First-principles data

compound	system	theory	remark	result
Se diffusion along the Σ5 (210)[001] symmetric tilt grain boundary in fcc Ag	-	RPBE	the same calculation in r2SCAN missed its lab check; may depend on the cell's width	minimum activation energy over directions, referenced to bulk diffusion -0.35 eV; lowest grain-boundary diffusion activation energy relative to bulk, including the segregation energy -0.70 eV
Si self-diffusion along the Σ19 (331)[1-10] symmetric tilt grain boundary in diamond-cubic Si	charge 0	DD-PBE0	not checked against measurements; not relaxed in its magnetic state; its electronic state is unsure	minimum activation energy over directions, referenced to bulk diffusion -1.23 eV